DFT results

crystal & space group & case & theory & remark & Tr(κ$_{ph}$)/3 at 300 K from the phonon Boltzmann equation at the r2SCAN+U level [W m-1 K-1] & lattice thermal conductivity along the least conductive direction at 300 K (r2SCAN+U) [W m-1 K-1] & κ$_{lat}$ anisotropy (most conductive over least conductive direction) at T = 300 K calculated with r2SCAN+U \\
\hline
FeAlF$_{5}$ & Cmcm, No. 63 & temperature: 300 & Boltzmann equation in r²SCAN+U & without scattering by spins & 3.33 & 2.36 & 2 \\